Te-doped AlAs (F-43m, 6.8×10²⁰ cm⁻³, 3.12% of As sites substituted), neutral dopants in a periodic supercell, undoped r2SCAN lattice parameters
functional: DFT-r2SCAN
remark: not checked against measurements
average relative lattice constant change expected on relaxing the supercell: 0.201 %
dopant lattice expansion coefficient β = (Δa/a)/N: 2.95 Å^3
calculated change in E_g due only to the lattice strain from the dopants: 0.009 eV

Q³ α-cristobalite SiO2(101) surface (4.9 SiOH nm⁻²), band of the O-H stretch of OH bonded to Si (one mode per cell) at the reacting site before the step O-SiMe3* + SiH2(NEt2)2 → O-SiH2(NEt2)* + SiMe3(NEt2) (earlier: SiMe3(NMe2) binds at O-H and loses NMe2 as HNMe2), A_cell = 1.6 nm²
functional: DFT-PBEsol
average interatomic distance in the bonds that stretch: 0.975 Å

m-hafnium oxide, Sn-S pair (Sn_{Hf}–S_{O}), charge +2, on the O site with 3 Hf at 2.04 to 2.14 Å, atom: Sn with 6 O at 2.03 to 2.22 Å, part of the defect
functional: r2SCAN ΔSCF
remark: such values missed their lab check, which had only other elements
Sn 3d core-level binding energy shift relative to substitutional Sn on the Hf site in charge state 0: 0.66 eV
Sn 3d BE shift due to initial-state effects, relative to the Sn-on-Hf defect at q = 0: 0.68 eV
core-hole screening contribution to the Sn 3d binding-energy shift with respect to substitutional Sn_Hf with charge 0: -0.02 eV

titanium disilicide (TiSi2) [Fddd, No. 70], freestanding 1.24-nm-thick (010)-oriented thin film, a < b < c setting, 18 atomic layers, Si-terminated on both faces with the cut 0.72 Å above the next Ti layer, ordered O adlayer of 4.9 atoms/nm² on the top face, 300 K, current along [100], projected onto atomic spheres
functional: DFT-r2SCAN
fraction of the ballistic conductance carried by the adsorbed O atoms: 1.5 %
ballistic conductance projected onto layer 1 from the top (Si), normalised to the total: 1.5 %
ballistic conductance projected onto layer 2 from the top (Ti), normalised to the total: 11.9 %
ballistic conductance projected onto layer 3 from the top (Si), normalised to the total: 0.9 %
ballistic conductance projected onto layer 4 from the top (Si), normalised to the total: 1.7 %
ballistic conductance projected onto layer 5 from the top (Ti), normalised to the total: 13.1 %